First-principles data

| Crystal | System | Theory | Remark | Ge 3d5/2 core-level binding energy (CLBE, from the surface's pre-adsorption vacuum level, aligned to one measured peak) [eV] | Ge 3d5/2 CLS relative to the substrate component [eV] |
|---|---|---|---|---|---|
| H-terminated Ge(100)-(2×1) (one H per dimer atom) | surface Ge atom (bonded to 3 Ge, and to Ti of the adsorbate; 0.2 Å above the adsorbate-free surface's top heavy atom) beside the adsorbed product of the step Ge-H* + Ti(NMe2)4 → Ge-Ti(NMe2)3* + HNMe2, at a coverage of 0.78/nm² | PBEsol ΔSCF on r²SCAN+rVV10 geometries | its lab check passed, but had no case like this; a 3p hole stands in for the 3d one; the product may have lower forms | 33.34 | -0.36 |